Co5RuNi6Cu3 (space group P31m, no. 157)
functional: r2SCAN
density of states N(E) averaged over approximately EF ± 0.4 eV: 0.793 states/eV per atom
spin polarisation near the Fermi level: -46.51 %
largest atomic spin magnetic moment: 1.867 μB